LDA gives B6N5As (P-62m) a volume of 10.0 Å³ per atom. PBEsol gives SnGe (P63mc) (at 4.5 GPa) (remark: doubtful: it includes the strain energy of another functional's geometry) an enthalpy difference with respect to the zincblende (ZB) structure of 15.80 meV/atom. PBE predicts that a two-dimensional crystal of CdSnSe₂ has a calculated minimum direct energy gap of 1.680 eV. r2SCAN gives Ti₂SrPbO₆ (Pmm2, orthorhombic) (fixed PbSrHf₂O₆ cell) a harmonic mean of the directional hole effective masses of 1.205 mₑ. r2SCAN predicts that Li₆SbBi (R3̄m, rhombohedral) (+1% (0001) biaxial strain) (remark: doubtful) has a shortest center-to-vertex distance in the Li coordination polyhedron of 2.836 angstrom and a longest center-to-vertex distance in the Li coordination polyhedron of 2.896 angstrom. RPBE gives B2 FeCo a net magnetization of 2.21 Bohr magnetons per atom. When it is measured, the saturation moment per atom is 2.4 μB (nearly complete atomic order). revTPSS gives CaSrZr2O6 (P4/mmm) a calculated electronic band gap of 3.44 eV. PBEsol predicts that MgO (Fm3̄m, cubic) (+2.4% (001) biaxial strain) has a crystal density of 3.470 g/cm^3, an average nearest-neighbor distance of 2.076 angstrom, a shortest center-to-vertex distance in the O coordination polyhedron of 2.076 angstrom, a longest center-to-vertex distance in the O coordination polyhedron of 2.155 angstrom and a strain component in the direction normal to (001) of -1.375 %. In experiments on unstrained MgO (periclase, Fm-3m), the density is 3.56 g/cm³. PET-OMat-S (machine-learned potential) predicts that Al₂CuIr (P4/mmm, tetragonal) (-1% (100) biaxial strain) (remark: without LO-TO splitting) has a maximum zone-center phonon frequency (no LO-TO splitting) of 375 cm⁻¹. PBEsol gives rutile-type IrO₂ (under biaxial strain of -2.25% in the (001) plane, other dimensions fixed) an average nearest-neighbor distance of 1.924 angstrom, a shortest center-to-vertex distance in the Ir coordination polyhedron of 1.924 angstrom and a longest center-to-vertex distance in the Ir coordination polyhedron of 1.971 angstrom. PBEsol gives In₆P₅As (Cm, monoclinic) (uniaxially strained by -1% along [001]) a harmonic mean of the directional hole effective masses of 0.087 mₑ, a strain energy per atom of 0.798 meV/atom and a uniaxial stress (tension positive) of -0.859 GPa. MACE-MPA-0 (machine-learned potential) gives Sr2ZrRuO6 (I4/m) a lowest optical-branch frequency at the BZ center (negative for an imaginary mode) of -44.47 cm⁻¹. r2SCAN gives NbLi₈K₂SbO₁₀ (P1, triclinic) (remark: doubtful: it includes the strain energy of another functional's geometry) a formation enthalpy of -2.21 eV per atom. MACE-MPA-0 (machine-learned potential) gives a two-dimensional crystal of ReMoS₄ (+1% uniaxial strain along the shortest lattice vector, other dimensions fixed) (remark: without LO-TO splitting) a maximum zone-center phonon frequency (no LO-TO splitting) of 436 cm⁻¹. SevenNet-l3i5 (machine-learned potential) predicts that YScTi2O7 (C2) (remark: without LO-TO splitting) has a maximum zone-center phonon frequency (no LO-TO splitting) of 830 cm⁻¹. SevenNet-l3i5 (machine-learned potential) predicts that GeSi₅N₈ (I4̄, tetragonal) (uniaxially strained by -0.75% along [110]) has a volume of 10.0 Å³ per atom. r2SCAN gives AlNi₄As₃ (P6̄m2, hexagonal) an average DOS within approximately ±0.4 eV of the Fermi level of 0.491 states/eV per atom. rSCAN predicts that a sheet of Hf3TiSe4Te4 (on the lattice of Hf3ZrSe4Te4) (remark: doubtful) has an E_vac − E_F of 5.00 eV. PBEsol gives FeLa₂CaO₆ (R3̄, rhombohedral) (uniaxially strained by +0.5% along [0001]) a largest atomic spin magnetic moment of 1.731 μB, a strain energy per atom of 0.156 meV/atom and a uniaxial stress (tension positive) of 0.875 GPa. PBE predicts that AlIn₃O₆ (R3, rhombohedral) (+1.2% (0001) biaxial strain) has a strain component in the direction normal to (0001) of -1.000 %. PBE gives KNaBr3 (R-3c) a formation enthalpy of -1.23 eV per atom. PBE+D3(BJ) predicts that Li2Ag4S3 (P-3m1) has a volume of 17.2 Å³ per atom. PBEsol predicts that TiRu2Al (P4/mmm) (+2% uniaxial strain along [001]) has a volume of 13.8 Å³ per atom. optB88-vdW gives RuTaN₂ (P3m1, trigonal) (10 GPa) an average DOS within approximately ±0.2 eV of the Fermi level of 0.698 states/eV per atom.